H–O bond cleavage in adsorbed OH on W(110), leaving H* and O* / optB88-vdW//rev-vdW-DF2 (remark: the same calculation in rev-vdW-DF2 missed its lab check) / energy barrier for the surface reaction from the adsorbed initial state 0.59 eV
the reaction SiBrI3* → SiBrI2* + I* on Si-terminated tetragonal WSi2(112) / r2SCAN+rVV10//rev-vdW-DF2 (remark: the same calculation in rev-vdW-DF2 missed its lab check; an adsorbate has partly split) / energy barrier for the surface reaction from the adsorbed initial state 0.00 eV
dissociation of IrO(hfac)* into IrO* and hfac* on Ir(211), hfac: hexafluoroacetylacetonate / r2SCAN+rVV10//rev-vdW-DF2 (remark: the same calculation in rev-vdW-DF2 missed its lab check; the saddle is mainly another motion than the bond's breaking) / energy barrier for the surface reaction from the adsorbed initial state 0.59 eV
SiHCl$_3$_ads → SiCl$_3$_ads + H_ads on silicon-terminated TiSi$_2$(111) with the C54 structure / optB88-vdW//rev-vdW-DF2 (remark: the same calculation in rev-vdW-DF2 missed its lab check; an adsorbed state has a lower form, perhaps behind a barrier; a pose with a barely broken bond is lower; an earlier saddle may be higher; only an estimate, as no saddle converged) / energy barrier for the surface reaction from the adsorbed initial state 0.05 eV
reaction AlH2(EtCp)* → AlH2* + (EtCp)* on Al-terminated RuAl(100) / r2SCAN+rVV10//rev-vdW-DF2 (remark: the same calculation in rev-vdW-DF2 missed its lab check) / energy barrier for the surface reaction from the adsorbed initial state 0.90 eV / apparent activation barrier, referenced to the gas-phase reactant -1.94 eV
reaction Rh(acac)(cod)* → Rh(cod)* + acac* on Rh(111) precovered with 5.7 NH per nm², 1.57 nm² cell, acac: acetylacetonate, cod: 1,5-cyclooctadiene / optB88-vdW//rev-vdW-DF2 (remark: the same calculation in rev-vdW-DF2 missed its lab check on clean surfaces' barriers) / energy barrier for the surface reaction from the adsorbed initial state 1.29 eV / apparent activation barrier, referenced to the gas-phase reactant -0.31 eV
O$_2$(ads) → 2 O(ads) on Cp-covered Ru(0001) (1.9 Cp nm⁻²), 1.59 nm² cell / r2SCAN+rVV10//rev-vdW-DF2 (remark: the same calculation in rev-vdW-DF2 missed its lab check on clean surfaces' barriers; an adsorbed state may be short-lived; the saddle is mainly another motion than the bond's breaking) / energy barrier for the surface reaction from the adsorbed initial state 0.21 eV
the reaction Mo((CH3)3CN)2Cl2* → Mo(CH3C(CH2)(CH3)N)((CH3)3CN)Cl2* + H* on Mo(110) precovered with 6.8 N per nm², 1.75 nm² cell / r2SCAN+rVV10//rev-vdW-DF2 (remark: the same calculation in rev-vdW-DF2 missed its lab check on clean surfaces' barriers; the surface itself rearranges; the layer rearranges into a higher form than its reference, and a lower one may exist; it may split as it lands) / energy barrier for the surface reaction from the adsorbed initial state 1.16 eV